Compound, Symmetry, Functional, Result
YHOSe, P21/m, GGA-PBEsol, Voigt–Reuss–Hill shear modulus 26.99 GPa; VRH Young's modulus 71.30 GPa; isotropic Poisson ratio (VRH) 0.321; aggregate compressional wave velocity V_P 4.653 km/s; shear sound speed (polycrystalline) 2.390 km/s
Sb2SSe2, R3m, PET-OMat-S+D3(BJ) (machine-learned potential), Voigt–Reuss–Hill shear modulus 17.49 GPa; VRH Young's modulus 45.41 GPa; C11 76.18 GPa; C12 29.39 GPa; C13 25.49 GPa; C33 41.74 GPa
ordered Ba₀.₅Ca₀.₅Te₂, "P4/nbm, #125", PET-MAD-S 1.6 (machine-learned potential), Voigt–Reuss–Hill shear modulus 19.36 GPa; VRH Young's modulus 48.73 GPa; C11 54.35 GPa; C12 36.20 GPa; C13 17.34 GPa; C33 54.87 GPa
WTiO₅, "Cm, #8", PET-OMat-S (machine-learned potential), Voigt–Reuss–Hill shear modulus 58.13 GPa; VRH Young's modulus 155.2 GPa; isotropic Poisson ratio (VRH) 0.335; aggregate compressional wave velocity V_P 6.564 km/s; shear sound speed (polycrystalline) 3.267 km/s; Debye temperature from elastic constants 457.5 K
Hg₃Zn₂SeTe₄, "C2, #5", PET-OMat-S+D3(BJ) (machine-learned potential), Voigt–Reuss–Hill shear modulus 16.46 GPa; VRH Young's modulus 43.91 GPa; maximum phonon frequency at Γ (simulation cell) 206.0 cm⁻¹; excess enthalpy over a mechanical mixture of I4̄ Zn₅SeTe₄ and I4̄ Hg₅SeTe₄ 3.910 meV/atom; isotropic Poisson ratio (VRH) 0.334; aggregate compressional wave velocity V_P 3.049 km/s
Co3AuSn2, P-3m1, MACE-MPA-0 (machine-learned potential), Voigt–Reuss–Hill shear modulus 45.42 GPa; VRH Young's modulus 123.6 GPa; C11 237.6 GPa; C12 126.2 GPa; C13 93.77 GPa; C33 235.6 GPa
ReMo₃TaS₁₀, "Cm, #8", rVV10, Voigt–Reuss–Hill shear modulus 34.28 GPa; VRH Young's modulus 85.30 GPa; isotropic Poisson ratio (VRH) 0.244
ScTa5Nb3, Imm2, PET-OMAD-S (machine-learned potential), Voigt–Reuss–Hill shear modulus 20.05 GPa; VRH Young's modulus 57.36 GPa; maximum phonon frequency at Γ (simulation cell) 202.6 cm⁻¹; excess enthalpy over a mechanical mixture of I4/mmm ScNb₈ and I4/mmm ScTa₈ -2.821 meV/atom; isotropic Poisson ratio (VRH) 0.430; aggregate compressional wave velocity V_P 3.605 km/s
ZrPtGa2, Pnma, MACE-MPA-0 (machine-learned potential), Voigt–Reuss–Hill shear modulus 65.42 GPa; VRH Young's modulus 168.9 GPa; isotropic Poisson ratio (VRH) 0.291; aggregate compressional wave velocity V_P 4.614 km/s; shear sound speed (polycrystalline) 2.505 km/s; Debye temperature from elastic constants 323.9 K
Cu₂Ag₂EuSrGe₄, "C222, #21", MACE-MPA-0 (machine-learned potential), Voigt–Reuss–Hill shear modulus 28.71 GPa; VRH Young's modulus 75.04 GPa; maximum phonon frequency at Γ (simulation cell) 214.4 cm⁻¹; excess enthalpy over a mechanical mixture of I4̄m2 SrAgCuGe₂ and I4̄m2 EuAgCuGe₂ 2.574 meV/atom; isotropic Poisson ratio (VRH) 0.307; aggregate compressional wave velocity V_P 3.801 km/s
ordered CdS₀.₅Se₀.₅, "I4̄2d, #122", Stillinger-Weber (force field), Voigt–Reuss–Hill shear modulus 36.01 GPa; VRH Young's modulus 89.29 GPa; C11 97.10 GPa; C12 37.27 GPa; C13 37.27 GPa; C33 96.82 GPa
BiTi₄Sb₃, "R3, #146", PET-MAD-S 1.6 (machine-learned potential), Voigt–Reuss–Hill shear modulus 49.51 GPa; VRH Young's modulus 126.0 GPa; maximum phonon frequency at Γ (simulation cell) 237.7 cm⁻¹; excess enthalpy over a mechanical mixture of P213 TiBi and P213 TiSb 9.060 meV/atom; isotropic Poisson ratio (VRH) 0.272; aggregate compressional wave velocity V_P 4.494 km/s
silver gallium ditelluride, "I4̄2d, #122", GGA-PBEsol, Voigt–Reuss–Hill shear modulus 18.47 GPa; VRH Young's modulus 49.36 GPa; C11 66.90 GPa; C12 42.55 GPa; C13 42.51 GPa; C33 63.47 GPa
V₂BaF₁₂, "P1, #1", PET-MAD-S 1.6+D3(BJ) (machine-learned potential), Voigt–Reuss–Hill shear modulus 5.71 GPa; VRH Young's modulus 15.41 GPa; isotropic Poisson ratio (VRH) 0.350
CoNbSi, "F4̄3m, #216", MACE-MPA-0 (machine-learned potential), Voigt–Reuss–Hill shear modulus 84.08 GPa; VRH Young's modulus 220.8 GPa; C11 301.4 GPa; C12 144.0 GPa; C44 87.89 GPa; isotropic Poisson ratio (VRH) 0.313
Al2V2O7, C2/c, MACE-MPA-0 (machine-learned potential), Voigt–Reuss–Hill shear modulus 43.48 GPa; VRH Young's modulus 115.3 GPa; isotropic Poisson ratio (VRH) 0.326; aggregate compressional wave velocity V_P 7.011 km/s; shear sound speed (polycrystalline) 3.559 km/s; Debye temperature from elastic constants 522.0 K